{"formula": "ScTiN2", "sg": "P4/mmm", "case": "(110) slab, outermost layer ScTiN2, subsurface ScTiN2", "xc": "r2SCAN meta-GGA", "outer atoms move out from slab middle (Ti) [Å]": -0.20, "outer atoms move out from slab middle (N) [Å]": -0.02, "outer atoms move out from slab middle (Sc) [Å]": 0.02}
{"formula": "Ba2WO5", "sg": "Pnma", "case": "(101) surface, ending in 2 O over Ba", "xc": "r2SCAN meta-GGA", "outer atoms move out from slab middle (O) [Å]": -0.05}
{"formula": "C20H26MnN4O12S2", "sg": "P-1", "case": "(011) slab, outermost layer H, subsurface H2O and 2 O", "xc": "r2SCAN+rVV10", "outer atoms move out from slab middle (H) [Å]": 0.11}
{"formula": "Ba8SrMg2", "sg": "C2/m", "case": "(010) slab, outermost layer Ba8SrMg2, subsurface Ba8SrMg2", "xc": "r2SCAN meta-GGA", "outer atoms move out from slab middle (Mg) [Å]": -0.27, "outer atoms move out from slab middle (Sr) [Å]": -0.48}
{"formula": "AgF", "sg": "Pm-3m", "case": "(210) surface, ending in half a plane of F over Ag", "xc": "r2SCAN meta-GGA", "outer atoms move out from slab middle (F) [Å]": 0.05}
{"formula": "B2 CsI", "case": "(211) slab, outermost layer half a plane of CsI, subsurface CsI", "xc": "r2SCAN+rVV10", "outer atoms move out from slab middle (I) [Å]": 0.06, "outer atoms move out from slab middle (Cs) [Å]": -0.03}
{"formula": "Te3SeO8", "sg": "P-1", "case": "(101) slab, outermost layer O, subsurface O, Se, O, Te (out of Te2O), TeO (out of Te2O), 2 O, O, O and Te", "xc": "r2SCAN+rVV10", "outer atoms move out from slab middle (O) [Å]": 0.08}
{"formula": "CaNi2Al8", "sg": "Pbam", "case": "(010) slab, outermost layer Al, subsurface CaAl", "xc": "r2SCAN meta-GGA", "outer atoms move out from slab middle (Al) [Å]": -0.01}
{"formula": "YbFe2Ge2", "sg": "I4/mmm", "case": "(103) surface, ending in Fe over Ge", "xc": "r2SCAN meta-GGA", "outer atoms move out from slab middle (Fe) [Å]": -0.47}
{"formula": "PtCu4", "sg": "I4/m", "case": "(121) slab, outermost layer PtCu4, subsurface PtCu4", "xc": "r2SCAN meta-GGA", "outer atoms move out from slab middle (Cu) [Å]": -0.03, "outer atoms move out from slab middle (Pt) [Å]": -0.02}
{"formula": "ScPSe2S2", "sg": "P-1", "case": "(010) slab, outermost layer Se, subsurface S", "xc": "r2SCAN+rVV10", "outer atoms move out from slab middle (Se) [Å]": 0.06}
{"formula": "Sr2SnS4", "sg": "Ama2", "case": "(100) slab, outermost layer half a plane of Sr, subsurface S", "xc": "r2SCAN+rVV10", "outer atoms move out from slab middle (Sr) [Å]": -0.37}
{"formula": "Zr8Pd3Zn", "sg": "P4/mmm", "case": "(001) surface, ending in half a plane of Pd over Zr, Zr, Pd, Zr, Zr and Zn", "xc": "r2SCAN meta-GGA", "outer atoms move out from slab middle (Pd) [Å]": -0.32}
{"formula": "CaBe2Ge2-type UCo2P2", "case": "(100) slab, outermost layer UCo2P2, subsurface UCo2P2", "xc": "r2SCAN meta-GGA", "outer atoms move out from slab middle (U) [Å]": -0.07}
{"formula": "CsCl-type MgPd", "sg": "Pm-3m", "case": "(100) surface, ending in half a plane of Pd over Mg", "xc": "r2SCAN meta-GGA", "outer atoms move out from slab middle (Pd) [Å]": -0.19}
{"formula": "Nb2Co21B6", "sg": "Fm-3m", "case": "(111) slab, outermost layer 3 Co, subsurface 3 Co and 3 B", "xc": "r2SCAN meta-GGA", "outer atoms move out from slab middle (Co) [Å]": -0.01}